DFT results

Calculations on a neutral As_Se center in GeAlAsSe in P4/mmm, tetragonal (32-atom cell, from the pure elements) with DFT-PBE yield a ΔEf of 0.63 eV.
With revTPSS, we obtain for a thin (110)-oriented layer of YScN2 (about 10 Å thick ({100} on the underlying cubic axes)) an EA of 2.97 eV.